First-principles data

HfZrS2Se2, freestanding sheet, biaxial in-plane strain ε = +2% by optB88-vdW (remark: doubtful) → ionisation energy 6.3 eV
GdLuBr6, freestanding sheet by DFT (PBE) → ionisation energy 7.5 eV